First-principles data

Sc<sub>2</sub>RhPd in P4/mmm, substitutional Ni impurity at the Pd site, 1-in-8 replacement by DFT-PBEsol => substitution energy 0.9 eV
Hf<sub>4</sub>GeC<sub>2</sub>Bi in P-6m2 by DFT-HSE06 => density of states within about 0.4 eV of the Fermi energy 0.345 states/eV per atom